formula	functional	Hirshfeld charge on the Nb in the first reactant [e]	O-H distance (reacting bond in the second reactant) [Å]	O-H Mayer bond order (reacting bond in the second reactant)	Hirshfeld charge on the O in the second reactant [e]
the gas-phase oxidative addition NbCp(CO)3 + H2O → NbHCp(OH)(CO)3	ωB97X-D3(BJ)	0.40	0.96	1.00	-0.33